| Compound | System | Method | Height of Sc relative to the top atomic plane of the clean surface [Å] | off-center displacement of Sc [Å] | Shortest d(Sc–Si) [Å] | Shortest d(Sc–Rh) [Å] | net Bader charge of Sc [e] | Maximal displacement magnitude among host atoms [Å] |
|---|---|---|---|---|---|---|---|---|
| one scandium atom incorporated in MnP-type RhSi at the rhodium lattice site 0.5 Å below the (011) surface terminated by silicon | axis convention b < a < c, Sc relaxes away from the substitutional site | rev-vdW-DF2 | 0.34 | 0.92 | 2.63 | 2.72 | 1.41 | 0.18 |